Computed values

compound & case & method & remark & core-level Mo 3d5/2 binding energy (from the Fermi level, calibrated to one measured line) [eV] & core-level Mo 3d5/2 binding-energy shift (relative to the substrate's own line) [eV] & initial-state part of the Mo 3d5/2 shift (relative to the substrate's own line) [eV] & final-state (screening) part of the Mo 3d5/2 shift (relative to the substrate's own line) [eV] \\
\hline
clean Mo(110) surface & surface Mo atom (bonded to H and 10 Mo, and to Si of the adsorbate; level with the adsorbate-free surface's top heavy atom; one of 2 alike) beside intact adsorbed SiH3, θ = 0.89 nm⁻² & r2SCAN ΔSCF on r2SCAN+rVV10 geometries & its lab check passed, but had no case like this; at best metastable, as a reacted form is lower & 227.66 & -0.23 & -0.19 & -0.04 \\